## CaYS₂, slab model of the (110) surface, roughly 11 Å in thickness, a {100} face of the cubic parent, outermost calcium substituted with barium
DFT-PBEsol results
average nearest-neighbour interatomic distance: 2.735 angstrom
distance between the outermost atomic planes: 10.36 angstrom
shortest interatomic distance between a substituted site and the remainder of the film: 2.940 angstrom

## Hf₃TaNb₂C₆(010) surface (C2/m, monoclinic), thickness t = 14.4 Å
DFT (r2SCAN) results
average nearest-neighbour interatomic distance: 2.199 angstrom
height difference between the highest and lowest nuclei in the film: 12.76 angstrom
shortest nearest-neighbor distance: 2.100 angstrom

## SrPdTe(11-20) surface (P-6m2, hexagonal), thickness t = 9.2 Å
DFT (r2SCAN) results
average nearest-neighbour interatomic distance: 2.794 angstrom
height difference between the highest and lowest nuclei in the film: 7.389 angstrom
shortest nearest-neighbor distance: 2.574 angstrom

## ordered Rb₀.₅K₀.₅N₂(010) surface (C2/m, monoclinic), thickness t = 4.4 Å
DFT (r2SCAN) results
average nearest-neighbour interatomic distance: 1.706 angstrom
height difference between the highest and lowest nuclei in the film: 2.417 angstrom
shortest nearest-neighbor distance: 1.161 angstrom

## Sr₂ZnPAs(100) surface (P2₁/m, monoclinic), thickness t = 14.1 Å
hybrid DFT (HSE06) results
average nearest-neighbour interatomic distance: 2.603 angstrom
height difference between the highest and lowest nuclei in the film: 12.08 angstrom
shortest nearest-neighbor distance: 2.275 angstrom

## Ba₂MgSn₆(10-10) surface (P-3m1, trigonal), thickness t = 6.0 Å
DFT (r2SCAN) results
average nearest-neighbour interatomic distance: 3.074 angstrom
height difference between the highest and lowest nuclei in the film: 4.498 angstrom
shortest nearest-neighbor distance: 2.900 angstrom

## niobium(10-10) surface (P6₃/mmc, hexagonal), thickness t = 4.7 Å
DFT (r2SCAN) results
average nearest-neighbour interatomic distance: 2.568 angstrom
height difference between the highest and lowest nuclei in the film: 2.830 angstrom
shortest nearest-neighbor distance: 2.527 angstrom

## HfPdIn (P-62m), (10-10) surface, 6.6 Å film
DFT (r2SCAN) results
average nearest-neighbour interatomic distance: 2.761 angstrom
height difference between the highest and lowest nuclei in the film: 4.769 angstrom
shortest nearest-neighbor distance: 2.700 angstrom

## ordered Hf₀.₈Ti₀.₂C(100) surface (I4/m, tetragonal), thickness t = 10.8 Å
DFT (r2SCAN) results
average nearest-neighbour interatomic distance: 2.200 angstrom
height difference between the highest and lowest nuclei in the film: 10.16 angstrom
shortest nearest-neighbor distance: 2.080 angstrom

## TaMo₂N₃(10-10) surface (P-31m, trigonal), thickness t = 4.3 Å
DFT (r2SCAN) results
average nearest-neighbour interatomic distance: 2.102 angstrom
height difference between the highest and lowest nuclei in the film: 2.708 angstrom
shortest nearest-neighbor distance: 2.087 angstrom

## RuNiGeSi(001) surface (P2₁, monoclinic), thickness t = 9.3 Å
DFT (r2SCAN) results
average nearest-neighbour interatomic distance: 2.370 angstrom
height difference between the highest and lowest nuclei in the film: 7.677 angstrom
shortest nearest-neighbor distance: 2.320 angstrom

## CaPdAgSi₂(100) surface (I-4m2, tetragonal), thickness t = 6.3 Å
DFT (r2SCAN) results
average nearest-neighbour interatomic distance: 2.540 angstrom
height difference between the highest and lowest nuclei in the film: 4.844 angstrom
shortest nearest-neighbor distance: 2.333 angstrom

## Li₂UN₂(11-20) surface (P-3m1, trigonal), thickness t = 3.4 Å
DFT-PBEsol results
average nearest-neighbour interatomic distance: 2.007 angstrom
height difference between the highest and lowest nuclei in the film: 2.055 angstrom
shortest nearest-neighbor distance: 1.982 angstrom

## silicon monotelluride (R-3m, rhombohedral), 2D sheet, 2-layer slab
r2SCAN+rVV10 results
average nearest-neighbour interatomic distance: 2.671 angstrom
distance between the outermost atomic planes: 12.48 angstrom
average interlayer distance d: 7.997 angstrom

## Pb₃CdSeTe₃(010) surface (Cm, monoclinic), thickness t = 11.0 Å
hybrid DFT (HSE06) results
average nearest-neighbour interatomic distance: 2.875 angstrom
height difference between the highest and lowest nuclei in the film: 9.308 angstrom
shortest nearest-neighbor distance: 2.549 angstrom

## CeCoSb₂(101) surface (P4/nmm, tetragonal), thickness t = 11.8 Å
DFT-PBEsol results
average nearest-neighbour interatomic distance: 2.631 angstrom
height difference between the highest and lowest nuclei in the film: 11.22 angstrom
shortest nearest-neighbor distance: 2.163 angstrom